{"formula": "SrMg2PtGe", "sg": "I4mm", "xc": "r2SCAN+SOC", "electronic DOS in a window of about ±0.2 eV centered on the Fermi energy [states/eV per atom]": 0.393}
{"formula": "Pb3SnSSe3 (0 1 0)", "sg": "Cm", "case": "10.6 Å thin film", "xc": "r2SCAN+rVV10+SOC", "remark": "doubtful: it includes the strain energy of another functional's geometry", "γ_surf [J m-2]": 0.47}